Simulation summary

## amorphous InGaZnO₄ with a low mass density of 5.24 g cm⁻³, O atom (bonded to 1 Ga and 2 Zn; 2.88 Å from the defect) at interstitial H (charge +1; as a hydroxyl; nearest metals Zn at 2.6 Å, In at 2.6 Å, In at 2.7 Å, Zn at 2.9 Å and Zn at 3.1 Å)
HSE06 on r2SCAN geometries results
remark: such values missed their lab check; a learned potential made the glass
quadrupole coupling C_Q of ¹⁷O: -4.81 MHz